Computed values

crystal; system; method; remark; IR intensity per cell with the field normal to the surface [km/mol]
Mo(110) with no preadsorbed species; "band of the bend of CH bonded to two C and Mo (mixed with the in-plane vibration of H bonded to three Mo; the 2nd highest in wavenumber of 3 such; one mode per cell) at the reacting site after the step C5H5* → C5H4* + H* (earlier: Cp is adsorbed alone), 1.1 nm² cell"; rev-vdW-DF2; "not checked against measurements; the product may have lower forms"; 0.0